Calculated properties

Crystal & Case & Functional & Remark & Result \\
\hline
amorphous La2Si2O7 & reaction La-O + HCl → La-Cl + H-O of one molecule with one La-O bond, at one 2.51 Å bond picked as typical, with the attacked La bonded to 7 O, and the leaving O to 1 Si and 2 La at angles of 97° and 136° to the bond & r2SCAN+rVV10 & this method missed its lab check on reaction energies; a learned potential made the glass; other bonds change too; the search is unsure in glasses with a metal; the molecule falls apart with no barrier; the attacked bond doesn't fully break; includes a lasting rearrangement of the glass & reaction energy relative to the gas-phase molecule and the pristine glass (negative = exothermic) 0.14 eV \\
cyclo[CH(SiH2)CHCHCHCH]* -> cyclo[CH(SiH)CHCHCHCH]* + H* on Si-terminated Mo5Si3(110) & - & optB88-vdW//rev-vdW-DF2 & not checked against measurements & reaction energy with each species adsorbed separately -0.03 eV \\